First-principles data

Ru(acac)2(CO)2 adsorbed on Ru(10-15), acac: acetylacetonate by rev-vdW-DF2 (remark: some starts fell apart, so it may be short-lived) → change in zero-point energy upon adsorption -0.09 eV, adsorbate net charge from Bader charge analysis -1.27 e, ΔΦ_ads at an area of 1.69 nm² per adsorbate -0.58 eV